An oxygen-for-nitrogen substitution (O_N) in SrCa₂ZnN [Pmmm] (1/6 substitution) was studied in HSEsol, where its density of states within about 0.4 eV of the Fermi level equals 0.513 states/eV per atom. An arsenic-for-phosphorus substitution (As_P) in cristobalite-type PNO [I2₁2₁2₁] (1/12 substitution) was studied in MACE-MPA-0+D3(BJ) (machine-learned potential) (remark: doubtful: the cell isn't fully relaxed), where its substitution energy equals 3.22 eV. Ta₄VGe₃ [I4/mcm] was studied in PET-OMAD-S (machine-learned potential) (remark: without LO-TO splitting), where its highest zone-center phonon equals 334 cm⁻¹. BaH₂O₇Br₂ [C2/c] was studied in HISS, where its computed widest gap near the Fermi level equals 7.204 eV and its computed gap between filled and empty levels equals 7.204 eV. Within r2SCAN meta-GGA, a (11-20) slab of Hf₆CN₂ [P-31m] (11.1 Å slab) is found to have a work function of 3.36 eV. Within rVV10, V₂MnBr₆ [C2/m] (remark: not the ground state) is found to have a lowest optical phonon at the zone centre (negative if imaginary) of 49.42 cm⁻¹. ZrTiTeSe₂S [P2/m] was studied in MACE-MPA-0 (machine-learned potential) (remark: doubtful: it includes the strain energy of another functional's geometry), where its energy of mixing from ZrTiSe2S2 and ZrTiTe2Se2 in the P2/m structure equals 15.19 meV/atom. Y3Ir2NiAl3 [P-62m] was studied in OFR2, where its density of states within about 0.2 eV of the Fermi level equals 0.613 states/eV per atom. Within DFT (PBEsol), a (311) slab of cubic Pu₃Ga (6.7 Å slab) (remark: not the ground state) is found to have a magnetic moment of 4.39 μB per atom. Within DFT (PBEsol), a (11-20) slab of BaCa₂Mg₂In₂ [R-3m] (7.6 Å slab) is found to have a work function of 3.27 eV. Within HSE06+D3, SnWMoS₆ [Cm] is found to have a mean spacing of the layers of 6.234 Å. Zn substituting for Mo in A15 Mo3Ge [Pm-3n] (1 in 24) was studied in r2SCAN meta-GGA, where its lattice constant a equals 4.940 Å, its mean distance from the doped site to its 14 nearest neighbours equals 2.869 Å and its change in volume per atom equals 0.014 %. Neutral antisite platinum on the vanadium sublattice (Pt_V) (site 1 of 4) in V₁₅Pt [Pm-3m] (vanadium-rich, 32 atoms/cell) was studied in rMS-RPBEl (remark: doubtful: it includes the strain energy of another functional's geometry), where its formation energy equals 0.66 eV. Within mBEEF, a tantalum-for-lutetium substitution (Ta_Lu) in thortveitite-type lutetium pyrosilicate (with 25% tantalum) is found to have a net spin moment of the cell of 2 μB and a largest spin moment on one atom of 1.448 μB. TlCuTiTe₃ [P2₁/m] was studied in DFT (PBEsol), where its density of states within about 0.4 eV of the Fermi level equals 0.410 states/eV per atom. An arsenic-for-selenium substitution (As_Se) in YAgSSe [P2₁] (1/8 substitution) was studied in DFT (PBEsol), where its lattice constant a equals 4.154 Å, its lattice constant b equals 6.521 Å, its lattice constant c equals 6.556 Å, its mean distance from the doped site to its 5 nearest neighbours equals 2.747 Å and its change in volume per atom equals -0.105 %.